formula & symmetry & method & formation energy [eV per atom] \\
\hline
Ti$_3$CaSiN$_2$ & P4/nmm & r2SCAN meta-GGA & -1.4 \\
Ga$_2$Mg$_5$Se$_8$ & P2 & r2SCAN meta-GGA & -1.2 \\